DFT results

Calculations on a vacancy of Si in Si2N2O (Cmc21) (charge -3, spin 1/2, about C1 symmetry, nucleus: N with 2 Si at 1.63 Å, 3.0 Å from the atom with the most spin) with hybrid DFT (HSE06) yield an a_iso(¹⁴N) of 10.9 MHz, a ¹⁴N anisotropic hyperfine constant b (A∥ = a + 2b) of 1.69 MHz, a ¹⁴N nuclear quadrupole coupling constant of -1.03 MHz, a η_Q of 0.84, a spin-up minus spin-down electron count in the atom's Voronoi cell of 0.033 electrons and a s-projected spin magnetization within the atom's PAW sphere of 0.004 electrons. With hybrid DFT (HSE06), we obtain for Ge on N's site in beta-Si3N4 (P63/m) (charge 0, spin 1/2, on the N site with 3 Si at a mean 1.73 Å, about C3h symmetry, nucleus: N with 3 Si at 1.76 Å, 2.84 Å from the atom with the most spin, mean of 2 alike) (remark: this charge is never the stable one) an a_iso(¹⁴N) of 22.4 MHz, a ¹⁴N anisotropic hyperfine constant b (A∥ = a + 2b) of 4.63 MHz, a ¹⁴N nuclear quadrupole coupling constant of -2.29 MHz, a η_Q of 0.00, a spin-up minus spin-down electron count in the atom's Voronoi cell of 0.099 electrons and a s-projected spin magnetization within the atom's PAW sphere of 0.008 electrons. Calculations on a C atom occupying a N lattice site paired with a N vacancy (CN–VN) in aluminum nitride (charge +3, spin 1/2, about Cs symmetry, nucleus: N with 4 Al at 1.88 to 1.92 Å, 3.08 Å from the atom with the most spin, mean of 2 alike) with r²SCAN on HSE06 geometries (remark: in a test radical the isotropic part was over 25% off the all-electron value) yield an a_iso(¹⁴N) of 7.62 MHz and a ¹⁴N anisotropic hyperfine constant b (A∥ = a + 2b) of 3.75 MHz. With DD-PBE0 on HSE06 geometries, we obtain for a Fe atom occupying a Ga lattice site paired with H at an interstitial site (Fe_Ga–H_i) in gallium nitride (charge +1, spin 5/2, about C3v symmetry, nucleus: N with 1 Fe at 1.91 Å and 3 Ga at 1.95 to 1.99 Å, 1.91 Å from the atom with the most spin, mean of 3 alike) an a_iso(¹⁴N) of 3.83 MHz, a ¹⁴N anisotropic hyperfine constant b (A∥ = a + 2b) of 0.81 MHz, a ¹⁴N nuclear quadrupole coupling constant of -0.86 MHz and a spin-up minus spin-down electron count in the atom's Voronoi cell of 0.209 electrons.